fluorine impurity at the (11-23)[1-100] symmetric tilt boundary in hexagonal close-packed ruthenium (A = 0.83 nm² per solute) was studied in DFT (PBEsol) (remark: the same calculation in r2SCAN missed its lab check), where its segregation energy at the most stable site, relative to a substitutional site in bulk Ru (negative = favorable segregation) equals -2.08 eV.